Simulation summary

crystal; space group; case; theory; remark; equilibrium activation energy for diffusion by the vacancy mechanism, relative to its most stable site [eV]
W; No. 223; Re solute; RPBE on r2SCAN geometries; the same calculation in r2SCAN missed its lab check on differences between solutes; 6.38
Hf; No. 194; Bi solute; RPBE on r2SCAN geometries; the same calculation in r2SCAN missed its lab check on differences between solutes; 2.73
Au; No. 225; Bi solute; r²SCAN; this method missed its lab check on differences between solutes; 0.67